Simulation summary

Calculations on rock-salt CoO (based on the r²SCAN + U crystal structure) with r²SCAN+U with independent particles and HSE06's gap, at 589 nm yield a refractive index (RI) of 2.21 and a double refraction of 0.0251. Experimentally, it has a refractive index of 2.33 (B1, at 589 nm).
With r²SCAN+rVV10 with independent particles and HSE06's gap, at long wavelengths, we obtain for rock-salt KI (structure from r2SCAN with the rVV10 vdW correction) a refractive index (RI) of 1.72 and a double refraction of 0.000. When it is measured, the refractive index is 1.631 (cubic, single crystal, at 2000 nm, 298 K).